DFT results

| Crystal | Space group | Theory | Result |
|---|---|---|---|
| Hf-Ta-Ga compound HfTaGa | Fmmm | r²SCAN | Ga 4p electron count per atom (filled states) 2.5; centroid of the occupied Ga 4p PDOS (E$_{F}$ = 0) -2.85 eV |
| Co$_{6}$GeB$_{2}$ | Immm | r²SCAN | Co 3d electron count per atom (filled states) 7.8; centroid of the occupied Co 3d PDOS (E$_{F}$ = 0) -2.54 eV; Ge 4s electron count per atom (filled states) 1.4; centroid of the occupied Ge 4s PDOS (E$_{F}$ = 0) -10.45 eV; Ge 4p electron count per atom (filled states) 3.1; centroid of the occupied Ge 4p PDOS (E$_{F}$ = 0) -5.16 eV |
| ZnMnP$_{2}$O$_{7}$ | P2$_{1}$/c | r²SCAN+U | O 2p electron count per atom (filled states) 5.1; VBM-referenced center of mass of the occupied O 2p partial DOS -4.29 eV |
| calcium yttrium magnesium telluride (Ca$_{2}$YMgTe$_{4}$) | P2/m | r²SCAN+rVV10 | Y 4d electron count per atom (filled states) 2.2; Te 5s electron count per atom (filled states) 1.8; centroid of the occupied Te 5s PDOS (E$_{F}$ = 0) -12.59 eV; Te 5p electron count per atom (filled states) 5.1; centroid of the occupied Te 5p PDOS (E$_{F}$ = 0) -4.17 eV |